Simulation summary

| crystal | system | functional | remark | result |
|---|---|---|---|---|
| low-cristobalite SiO$_2$(101) with 4.9 single silanol groups per square nanometre | reaction O-MoOCl3* + NH3 → O-MoOCl2(NH2)* + HCl (co-reactant's ligand exchange; following O-H* + MoOCl4 → O-MoOCl3* + HCl; the grafted Mo is bonded to one O of the surface), periodic surface cell, 1.63 nm² | rev-vdW-DF2//r2SCAN+rVV10 | not checked against measurements | adsorption energy before reaction (negative if bound) -1.04 eV; reaction energy (from the separated reactants to the separated products) 0.61 eV; reaction energy (from the separated reactants to the separated products, at the best site found) 0.24 eV |
| 2×1-reconstructed clean Si(001) | reaction SiH4(g) → SiH3* + H* (dissociative adsorption) at the two atoms of one dimer (bare Si and bare Si), periodic surface cell, 2.36 nm² | r2SCAN+rVV10 | not checked against measurements | adsorption energy before reaction (negative if bound) -0.41 eV; reaction energy (from the separated reactants to the product) -2.22 eV |
| chlorine-passivated (2×1) reconstruction of the germanium (001) surface, outside the reaction site | reaction Ge2H6(g) → GeH3* + GeH3* (dissociative adsorption) at the two atoms of one dimer (bare Ge and bare Ge), periodic surface cell, 2.56 nm² | RPBE//r2SCAN+rVV10 | not checked against measurements | adsorption energy before reaction (negative if bound) -0.10 eV; reaction energy (from the separated reactants to the product) -0.95 eV |
| fluorinated β-Ga$_2$O$_3$ (010) surface with an F coverage of 11.6 nm⁻² | ligand transfer F* + AlH(CH3)2 → H* + AlF(CH3)2, which hands H to a top Ga atom (originally bonded to 3 F and 2 O), 1.37 nm^2 surface supercell | RPBE//r2SCAN+rVV10 | not checked against measurements; the surface is metastable, as it has a lower form | adsorption energy before reaction (negative if bound) -1.55 eV; reaction energy (from the separated reactants to the separated products) -1.62 eV; reaction energy (from the separated reactants to the adsorbed products, before desorption) -1.07 eV; desorption energy of the gaseous product -0.55 eV |
| otherwise H-covered Si(001)-2×1 | reaction GeCl2(g) → GeCl2* (addition to dangling bonds; the Ge atom bridges the two sites) at the two atoms of one dimer (bare Ge and bare Ge), 2.36 nm² cell | HSE06-D3(BJ)//r2SCAN+rVV10 with a ωB97M-V cluster correction | not checked against measurements; one of the step's bonds has already formed | adsorption energy before reaction (negative if bound) -1.19 eV |